Crystal & Symmetry & Theory & Shear modulus of elasticity [GPa] & Young's modulus of elasticity [GPa] & Poisson's ratio ν & Calculated density [g/cc] & Bulk modulus under hydrostatic loading [GPa] & A^U \\
\hline
ZrRu$_4$Ga$_3$ & R-3m & DFT-r2SCAN & 91.9 & 241 & 0.31 & 10.1 & 215 & 0.12 \\